DFT results

At the MACE-MPA-0 (machine-learned potential) level, a Si_Ge center in iron aluminum germanide FeAl₆Ge₂ in P31m, no. 157 (on 1 of 12 sublattice sites) shows an energy of substitution of -0.02 eV. At the PBEsol level, a Sb_As center (site 3 of 3) in Ga₈P₅As₃ in P1, no. 1 (on 1 of 6 sublattice sites) shows an energy of substitution of 0.70 eV. At the PBEsol level, an Al_Sn center in Hf-Pd-Sn compound HfPd₉Sn₂ in P4/mmm, no. 123 (on 1 of 4 sublattice sites) shows an energy of substitution of -0.40 eV. According to MACE-MPA-0 (machine-learned potential), Sr substituting for Mg in MgBeSn2As4 in I-4 (1 in 4) has an energy of substitution of 0.23 eV. At the PET-MAD-S 1.6 (machine-learned potential) level, a Hf_W center in tungsten aluminum oxide WAlO₄ in C2/m, no. 12 (on 1 of 8 sublattice sites) shows an energy of substitution of -3.40 eV. At the vdW-DF-C09 level, an Ir_Rh center (next to 1 Au and 6 La) in La-Rh-Co-Au compound La₆Rh₂CoAu in R3, no. 146 (on 1 of 8 sublattice sites) (remark: doubtful: it includes the strain energy of another functional's geometry) shows an energy of substitution of 0.07 eV. At the r²SCAN+rVV10 level, an Y_Cr center in chromium gallium carbide MAX phase (on 1 of 16 sublattice sites) (remark: doubtful) shows an energy of substitution of -0.88 eV. According to r²SCAN-L, a Cd_Pd center in Zr-Pd-Au compound Zr₂PdAu₃ in P4mm, no. 99 (on 1 of 4 sublattice sites) (remark: doubtful: it includes the strain energy of another functional's geometry) has an energy of substitution of 1.62 eV. According to PBEsol, an Al_Mg center (next to 6 Ga and 6 Mg) in Mg-Ga compound Mg₂Ga in P6̄2m, no. 189 (on 1 of 24 sublattice sites) has an energy of substitution of 0.24 eV. At the HSE06 level, Sb substituting for Si in MgPtSi in Pnma (1 in 16) shows an energy of substitution of 0.68 eV. At the optB86b-vdW level, Br substituting for Se (site 3 of 3) in Mg2Zn4S3Se3 in Pm (1 in 6) (remark: doubtful: it includes the strain energy of another functional's geometry) shows an energy of substitution of 1.15 eV. According to PBEsol, Ga substituting for Ge in CoGeO3 in C2/c (1 in 8) has an energy of substitution of -0.73 eV. According to r2SCAN, a Cd_Ga center in molybdenum manganese gallium carbide MoMnGaC in P3̄m1, no. 164 (on 1 of 8 sublattice sites) has an energy of substitution of 0.83 eV. According to LDA, a Cl_O center in Na₂LaO₆I in R3̄, no. 148 (on 1 of 18 sublattice sites) (remark: doubtful: it includes the strain energy of another functional's geometry) has an energy of substitution of 0.47 eV. According to HSE06, Lu substituting for La in LaTi2Rh2 in I4/mmm (1 in 5) has an energy of substitution of -0.08 eV. At the N12 level, a Te_Hg center in wurtz-stannite Cu₂HgSiSe₄ (on 1 of 4 sublattice sites) (remark: doubtful: it includes the strain energy of another functional's geometry) shows an energy of substitution of 1.66 eV. At the MACE-MPA-0+D3(BJ) (machine-learned potential) level, a Li_Cu center in chalcopyrite copper aluminum disulfide in I4̄2d, no. 122 (on 1 of 10 sublattice sites) shows an energy of substitution of -1.97 eV. According to vdW-DF2, a P_S center in Zr₃SSe₄Te in P3m1, no. 156 (on 1 of 4 sublattice sites) (remark: doubtful: it includes the strain energy of another functional's geometry) has an energy of substitution of 1.89 eV. At the HSE06 level, a Ca_Hg center in mercury telluride in P3₂21, no. 154 (on 1 of 12 sublattice sites) (remark: doubtful: it includes the strain energy of another functional's geometry) shows an energy of substitution of -2.59 eV. According to MACE-MPA-0 (machine-learned potential), a Se_N center in zirconium indium nitride Zr₂InN in P6₃/mmc, no. 194 (on 1 of 8 sublattice sites) has an energy of substitution of 3.07 eV. At the r2SCAN level, a Re_In center in B1 indium arsenide (on 1 of 16 sublattice sites) (remark: doubtful) shows an energy of substitution of 1.28 eV. According to PET-OMat-S (machine-learned potential), a Pb_Sb center in CaPt₇Sb₂P₂ in I4/mmm, no. 139 (on 1 of 4 sublattice sites) has an energy of substitution of 0.47 eV. According to HSE06, V substituting for In in chalcopyrite CuInS2 in I-42d (1 in 8) has an energy of substitution of -1.12 eV. According to SG4, a Ga_Zn center (4-fold site) in Sr-Au-Zn compound SrAu₂Zn₂ in Cmme, no. 67 (on 1 of 12 sublattice sites) has an energy of substitution of -0.34 eV. At the HSE06 level, a Cr_Fe center (site 2 of 2) in orthorhombic iron disilicide (on 1 of 8 sublattice sites) shows an energy of substitution of 1.23 eV. At the PBEsol level, P substituting for O in corundum-type V2O3 in R-3c (1 in 24) (remark: doubtful: the cell isn't fully relaxed) shows an energy of substitution of 6.08 eV. According to r2SCAN, Na substituting for Ca in Ca6Sn2NS in Fm-3m (1 in 18) has an energy of substitution of 1.60 eV. At the SCAN+rVV10 level, a Sn_Ga center (site 2 of 3) in silver gallium aluminum selenide Ag₃Ga₂AlSe₆ in I4̄, no. 82 (on 1 of 4 sublattice sites) (remark: doubtful: it includes the strain energy of another functional's geometry) shows an energy of substitution of 1.46 eV. At the PBEsol level, a Bi_Te center (site 2 of 2) in Pb₄SnSe₂Te₃ in C2/m, no. 12 (on 1 of 9 sublattice sites) shows an energy of substitution of 1.40 eV. At the HSE06 level, a Cd_Ga center in Sc-Ga-Al compound ScGaAl in P6̄m2, no. 187 (on 1 of 12 sublattice sites) shows an energy of substitution of 0.66 eV. According to r2SCAN, a Ga_As center in zirconium iron arsenide Zr₆FeAs₂ in P31m, no. 157 (on 1 of 6 sublattice sites) has an energy of substitution of 1.71 eV. At the HSE06 level, a Cu_Mg center (site 1 of 2) in magnesium cadmium sulfide Mg₂Cd₃S₅ in R3m, no. 160 (on 1 of 8 sublattice sites) shows an energy of substitution of 3.37 eV.